a-InGaZnO4 (cooling rate 3 K/ps), 10 non-hydroxyl O atoms (those within 4 Å of the defect) at interstitial H (charge -1; as a hydroxyl; nearest metals Ga at 2.3 Å, Zn at 2.4 Å, Zn at 2.5 Å, Zn at 2.6 Å and In at 2.6 Å) by r2SCAN (remark: not checked against measurements; a learned potential made the glass; it may ionize in a larger cell; metals trap two of the electrons, and in HSE06 such forms are almost never as stable as charge +1; without the cell's charged background, about 0.2 eV higher per unit of positive charge) → mean initial-state O 1s binding-energy shift (relative to the same atoms without the defect) 0.14 eV
non-crystalline Ga-Zn oxide of metal composition Ga:Zn = 2:1, 12 O atoms (those within 4 Å of the defect) at an O vacancy (charge 0; the missing O was bonded to 2 Ga and 1 Zn; nearest metals Ga at 1.6 Å, Zn at 1.8 Å, Ga at 2.3 Å, Ga at 2.5 Å and Zn at 3.4 Å) by r2SCAN (remark: not checked against measurements; a learned potential made the glass) → mean initial-state O 1s binding-energy shift (relative to the same atoms without the defect) 0.16 eV
amorphous In-Ga-Zn oxide (In:Ga:Zn = 1:1:2), 90 O atoms, defect-free, quenched sample 7 by r2SCAN (remark: not checked against measurements; a learned potential made the glass) → mean initial-state O 1s binding-energy shift (of the 3 bonded to 1 In and 2 Ga, relative to the mean of all) 0.46 eV, mean initial-state O 1s binding-energy shift (of the 14 bonded to 1 In, 1 Ga and 1 Zn, relative to the mean of all) -0.04 eV, mean initial-state O 1s binding-energy shift (of the 7 bonded to 1 In, 1 Ga and 2 Zn, relative to the mean of all) 0.20 eV, mean initial-state O 1s binding-energy shift (of the 9 bonded to 1 In and 3 Zn, relative to the mean of all) -0.05 eV